compound & space group & system & method & remark & result \\
\hline
amorphous In-Ga-Zn oxide (In:Ga:Zn = 3:1:1) & - & O atom (bonded to 3 In; 3.91 Å from the defect) at an O vacancy holding one H (charge -1; as H on metal; the missing O was bonded to 2 In and 2 Zn; nearest metals Zn at 1.7 Å, In at 2.2 Å, Zn at 2.3 Å, In at 2.6 Å and Zn at 3.7 Å) & r2SCAN meta-GGA & not checked against measurements; a learned potential made the glass; it may ionize in a larger cell; metals trap two of the electrons, and in HSE06 such forms are almost never as stable as charge +1; without the cell's charged background, about 0.2 eV higher per unit of positive charge; with the core hole its sign may differ & initial-state O 1s core-level shift (CLS) from the mean O binding energy in the defect-free film -0.33 eV; initial-state ΔBE(O 1s) vs. the same atom without the defect -0.31 eV \\
Au & No. 225 & phosphorus replacing gold at the 60-degree (1/2)⟨110⟩ dislocation, dislocation with b = 1/2⟨110⟩ lying along ⟨110⟩ in the (111) slip plane, defect–image distance 8.7 Å along the line & r²SCAN on PBEsol geometries & this method missed its lab check in other metals & defect–dislocation binding energy, positive for attraction 0.26 eV \\
4H-SiC & - & sulfur–titanium defect pair (S_C–Ti_Si), 4H polytype, charge 0, spin 1, on the quasi-cubic site of C and the quasi-cubic site of Si, about C3v symmetry, nucleus: C with 4 Si at 1.87 to 1.89 Å, 4.06 Å from the atom with the most spin, mean of 6 alike & r²SCAN on HSE06 geometries & - & atomic spin population (Voronoi partitioning) 0.010 electrons \\
KNbO3 in its perovskite form & - & (111)-oriented film under +2% biaxial strain, space group Cm & DFT (PBEsol) & not checked against measurements & strain energy with respect to the stress-free structure 40.2 meV per formula unit; mean in-plane stress σ∥ (tension positive) 4.9 GPa \\
clean rutile GeO2(110) slab & - & ordered monolayer of the carboxylic acid C11H5F17O2 (R-COOH → RCOO* + H*, R = 1H,1H,2H,2H-perfluorodecyl, H* on a surface anion), 3.74 molecules/nm², 2 per cell & rev-vdW-DF2 & this kind of calculation missed its lab check; sensitive to the slab's thickness; such tilts were far too large & average angle between the molecular tails and the surface normal 11 degrees \\
the reaction AlH(CH3)2* → AlH(CH3)* + CH3* on Al-terminated Al3Ti(110) precovered with 15.0 F per nm² & - & 1.4 nm² cell & rev-vdW-DF2 & this method missed its lab check on clean surfaces' barriers; the layer has a lower arrangement that the search missed; the barrier may be too high, as the path starts above the reactants' lowest state; the saddle has no imaginary mode on a rigid slab; the surface itself rearranges; the layer rearranges into a higher form than its reference, and a lower one may exist; may include a further rebuilding of the surface; the saddle is mainly another motion than the bond's breaking; it binds differently on the clean surface; the clean surface's value is doubtful & ΔΔE_TS (covered − clean, each vs. gas phase) 2.09 eV \\
the reaction Si2H6* → SiH3SiH2* + H* on Si-terminated TiSi(210) (axes b < c < a) & - & - & r²SCAN+rVV10//rev-vdW-DF2 & the same calculation in rev-vdW-DF2 missed its lab check; the barrier may be far too high, as the path may not begin at the reactant's lowest pose; no saddle, as the path falls straight to the products & energy of the highest point on the proposed path relative to the gas-phase reactant -1.65 eV \\
diamond cubic Si & Fd-3m & Au on Si's site next to S on Si's site, charge +1, spin 1, about C3v symmetry, nucleus: Si with 4 Si at 2.35 to 2.36 Å, 7.7 Å from the atom with the most spin, mean of 6 alike & DD-PBE0 on HSE06 geometries & the ground state is unsure; the isotropic part lacks core polarization & isotropic ²⁹Si hyperfine parameter A_iso -3.37 MHz; axial component b of the ²⁹Si hyperfine tensor (A∥ = a + 2b) -1.11 MHz \\
gas-phase dissociative electron attachment e⁻ + Pt(CO)3(py) → Pt(CO)2(py)⁻ (as loosely held pieces) + CO & - & py: pyridine & ωB97M-V//ωB97X-D3(BJ) & not checked against measurements & minimum energy thermochemically required for the reaction at 0 K 0.01 eV \\
[TaO(C6H4NO2)(OH)3]- in aqueous media & - & distorted octahedral, singlet, ligand bound by 1 carboxyl O and 1 ring N; ligand, in any protonation state: picolinate & B3LYP-D4/C-PCM with no outer waters & - & harmonic wavenumber of the highest-frequency mode 3830 cm⁻¹ \\
wurtzite GaN & No. 186 & cadmium–zinc defect pair (Cd_Ga–Zn_Ga), charge 0, spin 1, about C1 symmetry, nucleus: Ga with 4 N at 1.90 to 1.95 Å, 3.36 Å from the atom with the most spin & HSE06 hybrid DFT & the isotropic part lacks core polarization & Fermi contact term for ⁶⁹Ga -45.9 MHz; dipolar hyperfine coupling T(⁶⁹Ga) (A∥ = A_iso + 2T) 0.86 MHz \\
CH3CH(CH3)OH* → CH3CH(CH2)OH* + H* on Ru(0001) with 1.3 2,4-dimethylpentadienyl ligands per nm² preadsorbed & - & 1.59 nm² cell, dmpd: 2,4-dimethylpentadienyl & harmonic transition-state theory on r²SCAN+rVV10//rev-vdW-DF2 & the same calculation in rev-vdW-DF2 missed its lab check on clean surfaces' barriers; any barrier to entering the layer is left out; may be too fast, as any rise to the separated fragments isn't counted & log10 of the reactive uptake coefficient at 300 °C, excluding site blocking by the layer -0.9 \\
amorphous Ta2O5 with 4.7 OH groups/nm² & - & surface O atom (bonded to 2 H and Ta; donating an H bond to O; 2.0 Å below the adsorbate-free surface's top heavy atom) beside reacted SiH2Cl2 (split into ClH2Si (on O) and Cl (on Ta)), areal coverage of 0.79 per square nanometer & r²SCAN ΔSCF on r²SCAN+rVV10 geometries & its lab check passed, but had no case like this; one small patch, and a learned potential made the glass; the surface is metastable, as it has a lower form; other products may be lower & O 1s BE (vs. E_vac of the adsorbate-free surface, one-point calibration to experiment) 539.12 eV; O 1s relative binding energy (substrate line set to zero) 3.88 eV; initial-state contribution to the O 1s core-level shift relative to the substrate peak 1.65 eV; core-hole screening contribution to the O 1s BE shift relative to the substrate signal 2.23 eV \\
amorphous In-Ga-Zn oxide (In:Ga:Zn = 1:3:6) & - & Zn atom (bonded to 4 O; 3.39 Å from the defect) at an O vacancy holding one H (charge +1; as H on metal; the missing O was bonded to 1 In, 1 Ga and 2 Zn; nearest metals Zn at 1.9 Å, Zn at 2.0 Å, Ga at 2.4 Å, In at 2.4 Å and Zn at 2.9 Å) & r2SCAN meta-GGA & such values missed their lab check; a learned potential made the glass; the sign means little, as η is near 1 & ⁶⁷Zn quadrupole coupling C_Q (eQV_zz/h) 11.9 MHz; ηQ 0.99 \\
reaction (EtCp)* → cyclo[C(CHCH3)CHCHCHCH]* + H* on Ni/Si-terminated NiSi(010) (axes b < a < c) & - & - & r²SCAN+rVV10//rev-vdW-DF2 & not checked against measurements & surface reaction energy ΔE, each adsorbate in its own cell -0.67 eV \\
amorphous Ga-Zn oxide (Ga:Zn = 1:1) & - & H atom (neighbours Zn at 1.69 Å (which has 3 O), Ga at 1.70 Å (3 O); nearest O at 2.59 and 2.82 Å) at an O vacancy holding one H (charge 0; as H on metal; the missing O was bonded to 2 Ga and 2 Zn; nearest metals Zn at 1.8 Å, Ga at 2.1 Å, Zn at 2.6 Å, Ga at 2.8 Å and Zn at 3.1 Å) & HSE06 on r²SCAN geometries & not checked against measurements; a learned potential made the glass; it may ionize in a larger cell; this form is never the stable one in HSE06 & ¹H a_iso 7.8 MHz; A_min(¹H) (hyperfine principal value of smallest magnitude) 7.1 MHz; principal ¹H hyperfine coupling constant of intermediate magnitude 7.3 MHz; principal hyperfine parameter Aii of ¹H (largest in magnitude) 9.1 MHz \\
amorphous In-Ga-Zn-O (In:Ga:Zn = 1:3:2) & - & O atom (bonded to 1 Ga and 3 Zn; 3.96 Å from the defect) at an O vacancy (charge +2; the missing O was bonded to 2 Ga and 1 Zn; nearest metals Ga at 1.9 Å, Zn at 2.6 Å, Ga at 2.6 Å, Ga at 3.3 Å and Zn at 3.4 Å) & LAK on r²SCAN geometries & such values missed their lab check; a learned potential made the glass & C_Q(¹⁷O) 3.59 MHz \\
HfO2/SiO2 on Si0.75Ge0.25(001) strained to Si & - & Si atom (bonded to 1 H at 1.48 Å, 2 Si at 2.34 to 2.36 Å and 1 Ge at 2.39 Å; bonded to the added H; 1.5 Å into the Si0.75Ge0.25 from the Si0.75Ge0.25/SiO2 interface at the channel's upper face) at a Si vacancy with added 3 H (charge 0; spin moment 1 μB; 2.9 Å into the Si0.75Ge0.25 from the Si0.75Ge0.25/SiO2 interface at the channel's upper face) in a stack & PBEsol ΔSCF on HSE06 geometries & atoms' shifts narrowly missed their lab check; one small model of the interface; the alloy is an ordered stand-in; the frozen core made Si's shifts 12% too large in test molecules & Si 2p initial-state shift with respect to the average binding energy in the interior of the Si0.75Ge0.25 without the defect -0.48 eV; final-state contribution to the Si 2p binding-energy shift relative to the mean line inside defect-free Si0.75Ge0.25 0.30 eV \\
bilayer of ZrSSe (Se-Zr-S from the bottom) on ZrSSe (S-Zr-Se from the bottom) midway between AbC AcB and AbC BaC stacking & - & stacking listed bottom to top, anions in uppercase & rev-vdW-DF2 & not checked against measurements; sensitive to the choice of valence shells & E_tot − E_tot(AbC AcB stacking) 14.00 meV per unit cell; van der Waals gap (distance between facing atomic planes) 3.161 Å \\
Ir(acac)3 adsorbed on Ir(111) precovered with 3.7 NH per nm² & - & 1.61 nm² cell, acac: acetylacetonate & optB88-vdW//rev-vdW-DF2 & the same calculation in rev-vdW-DF2 missed its lab check on clean surfaces; the layer has a lower arrangement that the search missed; the search may have missed a lower arrangement of the layer & E_ads (negative if bound) -1.28 eV; adsorption energy difference from the bare surface (positive if weaker) 0.94 eV \\
gaseous Nb(SiCl3)(CH3)3Cl & - & - & ωB97X-D3(BJ) & - & permanent dipole moment 3.77 D \\
Si–O bond rupture in the Si(OH)3-OSi(NH2)3 cluster model of silicon oxynitride on reaction with H2O in aqueous medium & - & associative route in pure H₂O, 3 explicit waters in addition to the reactants & ωB97M-V/SMD//B3LYP-D4 & this method missed its lab check & electronic energy of the post-reaction complex with respect to the separated reactants -42.6 kJ/mol \\
the reaction Al(CH3)2Cl* → Al(CH3)Cl* + CH3* on Al/Sc-terminated Al3Sc(111) precovered with 5.2 I per nm² & - & 1.16 nm² cell & harmonic transition-state theory on r²SCAN+rVV10//rev-vdW-DF2 & the same calculation in rev-vdW-DF2 missed its lab check on clean surfaces' barriers; the layer rearranges into a higher form than its reference, and a lower one may exist; may be too fast, as any rise to the separated fragments isn't counted & lg(k_fwd/s⁻¹) at 200 °C 2.7; lg(k_fwd/s⁻¹) at 300 °C 4.2; lg(k_fwd/s⁻¹) at 400 °C 5.3 \\
added Li atom in a-GeS2 & - & charge state 0, averaged over cells & DD-PBE0 on r²SCAN geometries & not checked against measurements; a learned potential made the glass; charge or spin leaves the guest in some cells; the guest binds to a flaw of the glass in some cells; the glass settles at the lowest site, which raises the barrier & activation barrier for moving 10 Å from the ground-state site 0.62 eV \\